First-principles data

LDA predicts that the (110) surface of uranium monoantimonide [Pm-3m, #221] (7.8 Å film) has a DOS near EF (about ±0.2 eV) of 3.504 states/eV per atom, a spin polarization P close to the Fermi level of 79.67 % and a max. atomic spin moment ms of 2.378 μB.

GAM predicts that a P atom occupying an O lattice site (P_O) (site 2 of 4) in calcium monoaluminate [P2_1/m, #11] (12.5% P) (remark: doubtful) has a net magnetic moment of the simulation cell (spin only) of 0.143 μB and a max. atomic spin moment ms of 0.050 μB.

optPBE-vdW gives the (110) surface of FeCuO [P4/nmm] (8.0 Å film) (remark: not the ground state) a net magnetization of 1.16 μ_B/atom.

LDA gives famatinite-type Cu3AsSe4 (remark: doubtful: the average over energy may be far from the value at the Fermi level itself, and can even change the other way) a DOS near EF (about ±0.4 eV) of 0.393 states/eV per atom.

HSE06 gives a Te atom occupying a Se lattice site (Te_Se) in K2PbSSe [P-1, #2] (1 in 6) a calculated width of the largest electronic gap close to EF of 1.695 eV and a calculated E_gap (HOMO-LUMO) of 1.695 eV.

HSE06 predicts that the (001) surface of SrNi4P2 [P4_2/mnm, #136] (8.7 Å film) (remark: doubtful: it includes the strain energy of another functional's geometry) has a surface formation energy of 1.35 J/m^2.

PBEsol predicts that Ti substituting for Zr (13-fold site) in Zr5Ru [C2/m] (1 in 30) has a DOS near EF (about ±0.4 eV) of 1.159 states/eV per atom.

BEEF-vdW predicts that the (101) surface of ScTi2Ga4 [I4/mmm] (12.5 Å film) has a WF of 4.59 eV.